Simulation summary

Formula; Space group; Method; Average Bader volume per Ti atom [Å³]; Average Bader volume per Ta atom [Å³]; Average Bader volume per Sn atom [Å³]
TiTa2Sn; Cmcm; r²SCAN; 12.8; 18.3; 27.6